Simulation summary

When 2H-zinc sulphide (initially wurtzite) is calculated with PBEsol, the total-energy difference E − E_P3m1 is 2.15 meV atom⁻¹.